Calculated properties

Au2HgSiS3Te (space group Cm) by PBEsol => volume 23.6 Å3/atom